(101̄3)-oriented Hg₇Si₁₂O₂₄ surface [P6/mmm] by r2SCAN meta-GGA (remark: perhaps lowered by a distortion) -> surface energy σ 0.95 J/m²
(302)-oriented BaNd₂S₄ surface [Pnma] by r2SCAN+rVV10 -> surface energy σ 0.83 J/m²
(103)-oriented LaCuSb₂ surface [I4/mmm] by r2SCAN meta-GGA -> surface energy σ 0.84 J/m²
W2AlSi3 [P4mm], (101) surface by r2SCAN meta-GGA -> surface energy σ 2.48 J/m²
(112)-oriented Mg₂ZnN₂ surface [Ibam] by r2SCAN meta-GGA -> surface energy σ 1.31 J/m²
(100)-oriented zinc silicon diphosphide surface [Pna2₁] by r2SCAN meta-GGA -> surface energy σ 1.04 J/m²
Al2Cr4O9 [P-3c1], (0001) surface by r2SCAN meta-GGA -> surface energy σ 1.71 J/m²
(130)-oriented Ti₄SiN₂ surface [Cmcm] by r2SCAN meta-GGA -> surface energy σ 1.69 J/m²
(0001)-oriented TmAg₃Cl₆ surface [R3̄] by r2SCAN meta-GGA -> surface energy σ 0.10 J/m²
(001)-oriented K₂HgTe surface [P4/mmm] by r2SCAN meta-GGA (remark: may be polar) -> surface energy σ 0.70 J/m²
(001)-oriented Ti₃BN surface [P2₁/m] by r2SCAN meta-GGA -> surface energy σ 2.02 J/m²
(0001)-oriented SrPa₂O₆ surface [P3̄1m], alternative slab cut by r2SCAN meta-GGA (remark: may be polar) -> surface energy σ 1.27 J/m²
(100)-oriented Ga₂AlIrO₆ surface [P2₁/m] by r2SCAN meta-GGA -> surface energy σ 0.95 J/m²
(221)-oriented lithium orthotitanate surface [Cmcm] by r2SCAN+rVV10 -> surface energy σ 0.90 J/m²
(221)-oriented MgPd₂Ga surface [Fm3̄m] by r2SCAN meta-GGA -> surface energy σ 1.26 J/m²
(211)-oriented BaLa₂O₄ surface [Fd3̄m] by r2SCAN meta-GGA (remark: may be polar) -> surface energy σ 0.93 J/m²
(001)-oriented Sc₂ZrNi₂ surface [C2/m] by r2SCAN meta-GGA -> surface energy σ 0.98 J/m²
(111̄)-oriented Y₅Ag₂ surface [C2/c] by r2SCAN meta-GGA -> surface energy σ 1.15 J/m²
LaTiTaO6 [P-31m], (10-12) surface by r2SCAN meta-GGA -> surface energy σ 0.82 J/m²
(101̄)-oriented AZTS surface [Pm] by r2SCAN+rVV10 -> surface energy σ 0.42 J/m²
(110)-oriented LaNi₂Al₃ surface [Cmcm], non-spin-polarized by r2SCAN meta-GGA -> surface energy σ 1.53 J/m²
(321)-oriented Ba₁₂Zn₁₂ZrTiS₂₈ surface [I4/m] by r2SCAN meta-GGA (remark: perhaps lowered by a distortion) -> surface energy σ 0.57 J/m²
(211)-oriented Sr₃Ru₄Sn₁₃ surface [Pm3̄n] by r2SCAN meta-GGA -> surface energy σ 0.97 J/m²
Mo6ZnP [Pm-3], (312) surface by r2SCAN meta-GGA -> surface energy σ 2.74 J/m²